We ran transition-state theory with Eckart tunneling on PBE0-D3(BJ)//ωB97X-D3(BJ) on the gas-phase reaction Si(CH3)3(NHSi(CH3)3) + C6H5OH → Si(CH3)3(OC6H5) + Si(CH3)3(NH2) (second reactant: a molecular model of a phenolic hydroxyl; surface modeled: an oxidised carbon mask, or a resist) (remark: not checked against measurements; part of the path wasn't followed, so the barrier may be higher) and found that its log10 of the rate constant in cm³ molecule⁻¹ s⁻¹ (100 °C, high-pressure limit) is -27.2, its log10 of the rate constant in cm³ molecule⁻¹ s⁻¹ (200 °C, high-pressure limit) is -25.0, its log10 of the rate constant in cm³ molecule⁻¹ s⁻¹ (300 °C, high-pressure limit) is -23.5 and its log10 of the rate constant in cm³ molecule⁻¹ s⁻¹ (400 °C, high-pressure limit) is -22.5.

We ran transition-state theory with Eckart tunneling on r2SCAN-D4//ωB97X-D3(BJ) on the gas-phase insertion BCl3 + SiCl2 → BCl2SiCl3 (remark: the same calculation in ωB97M-V missed its lab check on rates; may be far slower at low pressure) and found that its log10 of the rate constant in cm³ molecule⁻¹ s⁻¹ (100 °C, high-pressure limit) is -13.5, its log10 of the rate constant in cm³ molecule⁻¹ s⁻¹ (200 °C, high-pressure limit) is -13.7, its log10 of the rate constant in cm³ molecule⁻¹ s⁻¹ (300 °C, high-pressure limit) is -13.8 and its log10 of the rate constant in cm³ molecule⁻¹ s⁻¹ (400 °C, high-pressure limit) is -13.8.

We ran transition-state theory with Eckart tunneling on CCSD(T)//ωB97X-D3(BJ) on the gas-phase addition MoO2I2 + HI → MoO(OH)I3 (remark: not checked against measurements; part of the path wasn't followed, so the barrier may be higher; may be far slower at low pressure; its basis overbinds saddles with such heavy atoms, so the barrier is probably too low) and found that its log10 of the rate constant in cm³ molecule⁻¹ s⁻¹ (100 °C, high-pressure limit) is -21.9, its log10 of the rate constant in cm³ molecule⁻¹ s⁻¹ (200 °C, high-pressure limit) is -20.3, its log10 of the rate constant in cm³ molecule⁻¹ s⁻¹ (300 °C, high-pressure limit) is -19.2 and its log10 of the rate constant in cm³ molecule⁻¹ s⁻¹ (400 °C, high-pressure limit) is -18.3.

We ran transition-state theory with Eckart tunneling on ωB97M-V//ωB97X-D3(BJ) on the vapor-phase conversion of HfI4 to Hf(N(CH3)2)I3 by ligand exchange with SiH3N(CH3)2 (byproduct SiH3I) (remark: not checked against measurements) and found that its log10 of the rate constant in cm³ molecule⁻¹ s⁻¹ (100 °C, high-pressure limit) is -20.5, its log10 of the rate constant in cm³ molecule⁻¹ s⁻¹ (200 °C, high-pressure limit) is -19.4, its log10 of the rate constant in cm³ molecule⁻¹ s⁻¹ (300 °C, high-pressure limit) is -18.7 and its log10 of the rate constant in cm³ molecule⁻¹ s⁻¹ (400 °C, high-pressure limit) is -18.2.

When the metathesis reaction GeCl4 + Zn(C2H5)2 → GeCl3CH2CH3 + Zn(C2H5)Cl in the gas phase is calculated with transition-state theory with Eckart tunneling on PW6B95-D3(BJ)//ωB97X-D3(BJ) (remark: not checked against measurements), the log10 of the rate constant in cm³ molecule⁻¹ s⁻¹ (100 °C, high-pressure limit) is -23.4, the log10 of the rate constant in cm³ molecule⁻¹ s⁻¹ (200 °C, high-pressure limit) is -21.7, the log10 of the rate constant in cm³ molecule⁻¹ s⁻¹ (300 °C, high-pressure limit) is -20.6 and the log10 of the rate constant in cm³ molecule⁻¹ s⁻¹ (400 °C, high-pressure limit) is -19.8.

We ran transition-state theory with Eckart tunneling on PBE0-D3(BJ)//ωB97X-D3(BJ) on the gas-phase reaction HfCpCl3 + SiCl(OSiH3)3 → HfCl4 + Si(OSiH3)3(cyclo[CHCHCHCHCH]) (second reactant: a molecular model of a chloride; surface modeled: silica) (remark: not checked against measurements) and found that its log10 of the rate constant in cm³ molecule⁻¹ s⁻¹ (100 °C, high-pressure limit) is -46.5, its log10 of the rate constant in cm³ molecule⁻¹ s⁻¹ (200 °C, high-pressure limit) is -40.5, its log10 of the rate constant in cm³ molecule⁻¹ s⁻¹ (300 °C, high-pressure limit) is -36.6 and its log10 of the rate constant in cm³ molecule⁻¹ s⁻¹ (400 °C, high-pressure limit) is -33.7.

We ran transition-state theory with Eckart tunneling on r2SCAN-D4//ωB97X-D3(BJ) on the gas-phase reaction Hf(CH3O)(MeCp)2(CH3) + SiH3OH → Hf(OSiH3)(CH3O)(MeCp)2 + CH4 (second reactant: a molecular model of a lone silanol, in its smallest model; surface modeled: silica) (remark: not checked against measurements) and found that its log10 of the rate constant in cm³ molecule⁻¹ s⁻¹ (100 °C, high-pressure limit) is -19.6, its log10 of the rate constant in cm³ molecule⁻¹ s⁻¹ (200 °C, high-pressure limit) is -19.0, its log10 of the rate constant in cm³ molecule⁻¹ s⁻¹ (300 °C, high-pressure limit) is -18.6 and its log10 of the rate constant in cm³ molecule⁻¹ s⁻¹ (400 °C, high-pressure limit) is -18.3.

When the gas-phase reaction HfCpCl3 + cyclo[OSiH2OSiH2OSiH2OSiH2] → Hf(OSiH2OSiH2OSiH2OSiH2Cl)CpCl2 (second reactant: a molecular model of a siloxane ring of four Si; surface modeled: silica) is calculated with transition-state theory with Eckart tunneling on PW6B95-D3(BJ)//ωB97X-D3(BJ) (remark: not checked against measurements; part of the path wasn't followed, so the barrier may be higher), the log10 of the rate constant in cm³ molecule⁻¹ s⁻¹ (100 °C, high-pressure limit) is -24.9, the log10 of the rate constant in cm³ molecule⁻¹ s⁻¹ (200 °C, high-pressure limit) is -23.3, the log10 of the rate constant in cm³ molecule⁻¹ s⁻¹ (300 °C, high-pressure limit) is -22.2 and the log10 of the rate constant in cm³ molecule⁻¹ s⁻¹ (400 °C, high-pressure limit) is -21.4.